Simulation summary

r2SCAN meta-GGA run on tetragonal TiCuAl (I4mm, No. 107), at the lattice parameters of NiCuAl finished: density of states within about 0.2 eV of the Fermi level = 0.639 states/eV per atom, mean Fermi velocity = 3.155 10⁵ m/s
SCAN run on NiHg (Pm-3m) finished: calculated band gap = 0.00 eV
PBE+U run on cubic Mg3Al (Pm-3m, No. 221) finished: density of states within about 0.2 eV of the Fermi level = 0.408 states/eV per atom, mean Fermi velocity = 10.25 10⁵ m/s, shear modulus (Hill average) = 23.61 GPa, Young's modulus (Hill average) = 60.10 GPa, elastic constant C11 = 70.86 GPa, elastic constant C12 = 30.64 GPa
GW (G₀W₀@PBE) run on tetragonal aluminum arsenate (I-4, No. 82) finished: calculated band gap = 7.67 eV
PET-OMat-S (machine-learned potential) run on tetragonal MnFePd3Ni3 (P-4m2, No. 115), (001) in-plane biaxial strain of +0.5% finished: energy relative to the unstrained cell = 0.411 meV/atom, mean in-plane stress, positive in tension = 0.986 GPa
DFT (PBE) run on TiHI (P63/mmc) finished: density = 3.912 g/cm³, mean distance to the nearest neighbour = 2.153 Å, lattice constant a = 4.856 Å, lattice constant c = 7.310 Å, mean distance from the Ti site to its 2 nearest neighbours = 1.827 Å
DFT-LDA run on CsCl-type ruthenium aluminide (remark: doubtful) finished: mean Fermi velocity = 5.828 10⁵ m/s
DFT (PBEsol) run on tetragonal PdAgCu2 (P4/mmm, No. 123), at the lattice parameters of AuAgCu2 (remark: doubtful) finished: mean Fermi velocity = 7.837 10⁵ m/s
PBE+D3(BJ) run on monoclinic In6TeSe2S3 (Cm, No. 8), -1.2% uniaxial deformation along [100] finished: longest distance from S to its first shell of neighbours = 2.572 Å, mean transverse strain = 0.352 %
DFT (PBE) run on KGdIr2S6 (P4/mmm), at 1 GPa finished: change in volume = -1.072 %
SevenNet-0 (machine-learned potential) run on tetragonal SrCaZr2O6 (P4/mmm, No. 123) finished: formation energy = -3.16 eV/atom
SevenNet-l3i5+D3(BJ) (machine-learned potential) run on orthorhombic SnGeSi2O8 (Cmm2, No. 35), -2% uniaxial deformation along [100] finished: volume = 9.2 Å³/atom
SevenNet-0 (machine-learned potential) run on trigonal Y2LuScO6 (P3m1, No. 156), (0001) in-plane biaxial strain of +0.75% finished: volume = 13.0 Å³/atom
MACE-MPA-0 (machine-learned potential) run on orthorhombic Ga4PAs2Sb (Pmm2, No. 25) finished: formation energy = -0.30 eV/atom
DFT (PBEsol) run on monoclinic Zr2Ti2Hf3Si5 (C2, No. 5) finished: formation energy = -0.48 eV/atom
DFT (PBEsol) run on cubic MgCdCr4Se8 (F-43m, No. 216), non-spin-polarized finished: lattice constant a = 10.34 Å, density = 5.861 g/cm³, mean distance to the nearest neighbour = 2.421 Å